compound  space group  system  theory  remark  result  experimental value
Mn3V2Ta  P4/mmm, No. 123  -  r2SCAN+rVV10  -  electronic density of states near the Fermi level (within about 0.2 eV) 0.262 states/eV per atom  -
YbHg  Pm-3m  Lu substituting for Yb, 1 in 16  PBEsol  doubtful: the average over energy may be far from the value at the Fermi level itself, and can even change the other way  electronic density of states near the Fermi level (within about 0.4 eV) 4.986 states/eV per atom  -
(010)-oriented IrAsTe surface  Pca21, No. 29  t_film = 12.3 Å  r2SCAN  -  ionization potential (IP) 5.1 eV  -
ZnCo2Si  Fm-3m, No. 225  -  HSE06  doubtful: the average over energy may be far from the value at the Fermi level itself, and can even change the other way  electronic density of states near the Fermi level (within about 0.2 eV) 0.257 states/eV per atom  -
HfGe  Fm-3m, No. 225  Al-on-Ge substitution, sublattice concentration 1/16  r2SCAN  -  substitution energy 1.8 eV  -
(100)-oriented Al2AuPtCa surface  P4/nmm, No. 129  t_film = 6.4 Å  HSE06  doubtful  electronic density of states near the Fermi level (within about 0.2 eV) 0.309 states/eV per atom  -
ordered W0.5Mo0.5S1.5Se0.5  P-6m2, No. 187  Ti-on-W substitution (site 2 of 2), sublattice concentration 1/6  rVV10  -  substitution energy -0.7 eV  -
tetrataenite (FeNi)  -  -  r2SCAN  -  electronic density of states near the Fermi level (within about 0.4 eV) 0.623 states/eV per atom; spin polarisation in the vicinity of the Fermi level -57.25 %; max. atomic spin moment ms 2.958 Bohr magnetons  Fe0.5Ni0.5 (alloy, Fm-3m): ordered moment 2.6 μB (for Fe, neutron diffraction and magnetometry)
(110)-oriented AlAg4Au5 surface  P4/mmm, No. 123  t_film = 6.2 Å  PBEsol  -  electronic density of states near the Fermi level (within about 0.2 eV) 0.353 states/eV per atom  -
ZnSrSi  P-6m2, No. 187  -  r2SCAN+D3(BJ)  -  electronic density of states near the Fermi level (within about 0.4 eV) 0.305 states/eV per atom  -
NiSe2  P-3m1, No. 164  two-dimensional crystal, 2-layer  rVV10  -  cleaving energy 0.7 J m-2  -
(100)-oriented NiPdFe surface  I4mm, No. 107  t_film = 3.9 Å  HSE06  -  work function 4.2 eV  -
Ga3Pt4Y2Si  C222, No. 21  -  r2SCAN+SOC  -  electronic density of states near the Fermi level (within about 0.4 eV) 0.397 states/eV per atom  -
(100)-oriented SnFr2I4 surface  I4/mmm, No. 139  t_film = 9.2 Å  HISS+SOC  -  computed lowest direct band-gap energy E_dir 1.706 eV  -
Al2BP2As  P3m1, No. 156  neutral vacancy on the B sublattice, 54-site supercell, all Δμ = 0 relative to the elemental phases  r2SCAN  -  formation energy 1.9 eV  -
(010)-oriented Pt5W surface  Cmmm, No. 65  t_film = 5.9 Å  HSE06  -  work function 5.0 eV  -
Ga2S2Te  I41md  -  r2SCAN  -  bulk modulus B 30 GPa  -
Cu4Sr3As4  P-3m1, No. 164  -  r2SCAN+rVV10  -  electronic density of states near the Fermi level (within about 0.4 eV) 0.357 states/eV per atom  -
GaPdO2  P63/mmc, No. 194  neutral H in an interstitial position, 32-atom host supercell  r2SCAN  -  largest displacement magnitude among host-lattice atoms 0.058 angstrom  -
W4SiSe7  P-6m2  close pair  HISS  doubtful: it includes the strain energy of another functional's geometry  pair interaction energy (negative = attractive) -0.777 eV  -
Zn2MgS3  Cmc21, No. 36  -  MACE-MPA-0 (machine-learned potential)  -  bulk modulus B 65 GPa  -
Ni8Mn3Sc  P3m1, No. 156  Co-on-Ni substitution (site 1 of 4), sublattice concentration 1/24  optPBE-vdW  doubtful: it includes the strain energy of another functional's geometry  substitution energy 0.1 eV  -
In2AlNP2  Imm2  (100) surface, 9.4 Å film  HSEsol  -  electron affinity (EA) 4.1 eV  -
ordered Mg0.5Hg0.5S  Pna21, No. 33  -  PBEsol  -  enthalpy of formation -0.8 eV atom⁻¹  -
ZnLa2O4  P-1, No. 2  As-on-O substitution (site 4 of 4), sublattice concentration 1/16  r2SCAN  doubtful  computed maximum bandgap in the neighbourhood of the Fermi energy 1.342 eV  -
SnNbHfS6  P312, No. 149  two-dimensional crystal, layer count 1  MS0  doubtful: it includes the strain energy of another functional's geometry  enthalpy of formation -1.0 eV atom⁻¹  -
chalcopyrite MgSiAs2  I-42d, No. 122  Au-on-Si substitution, 10% Au doping  HLE17  doubtful  total spin moment ms of the cell 2.996 Bohr magnetons; max. atomic spin moment ms 0.311 Bohr magnetons  -
BiMg5  P-62m, No. 189  -  AM05  doubtful  electronic density of states near the Fermi level (within about 0.2 eV) 0.511 states/eV per atom  -
(11-20)-oriented ordered Sn0.25Ge0.75S0.5Se0.5 surface  R3m, No. 160  t_film = 7.8 Å  HSEsol  -  ionization potential (IP) 5.1 eV  -
Mg2PbS3  P-3m1  (11-20) surface, 5.7 Å film  HSE06  -  ionization potential (IP) 4.8 eV  -
Sn3S4Se2  C2/m  sheet, 1 layer  HSE06@PBE  -  computed energy gap 1.8 eV  -
(001)-oriented RuLiO3 surface  Pnma, No. 62  t_film = 10.0 Å  r2SCAN  -  electronic density of states near the Fermi level (within about 0.2 eV) 0.467 states/eV per atom  -